Calculated properties

With HSE06+D3, we obtain for C26H16S2 (P21/c) a calculated smallest direct gap of 3.160 eV.
With GW (G0W0 from r2SCAN), we obtain for CaSbAsO₆ (#162) (on the lattice of SrSbAsO6) a calculated smallest direct gap of 5.358 eV.